First-principles data

vdW-DF-cx predicts that CaLa2Zn in Immm has a density of electronic states g(E) within roughly 0.2 eV on either side of the Fermi level of 1.014 states/eV per atom and an average Fermi velocity of 3.094 10⁵ m/s.